DFT (r2SCAN) run on a-In-Zn-O (cation ratio In:Zn = 2:1), In atom (bonded to 6 O; 2.75 Å from the defect) (the higher in shift of 2 such) at interstitial H (charge -1; as a hydroxyl; nearest metals In at 2.4 Å, In at 2.7 Å, In at 2.7 Å, In at 2.8 Å and Zn at 2.8 Å) (remark: not checked against measurements; a learned potential made the glass; the structure isn't a minimum in HSE06; it may ionize in a larger cell; metals trap two of the electrons, and in HSE06 such forms are almost never as stable as charge +1; without the cell's charged background, about 0.2 eV higher per unit of positive charge; with the core hole its sign may differ) finished: initial-state In 1s binding-energy shift (relative to its element's mean in the defect-free film) = -0.18 eV, initial-state In 1s binding-energy shift (relative to the same atom without the defect) = -0.16 eV
DFT (r2SCAN) run on amorphous In-Ga-Zn oxide (In:Ga:Zn = 3:1:1), In atom (bonded to 5 O; 3.61 Å from the defect) at an O vacancy with one H 3.9 Å away (charge +1; as H on metal; the missing O was bonded to 1 In and 3 Zn; the metals nearest to the vacant site are Zn at 2.0 Å, Zn at 2.1 Å, Zn at 2.4 Å, In at 2.5 Å and In at 3.0 Å) (remark: not checked against measurements; a learned potential made the glass; without the cell's charged background, about 0.2 eV higher per unit of positive charge; with the core hole its sign may differ) finished: initial-state In 1s binding-energy shift (relative to its element's mean in the defect-free film) = 0.30 eV, initial-state In 1s binding-energy shift (relative to the same atom without the defect) = 0.34 eV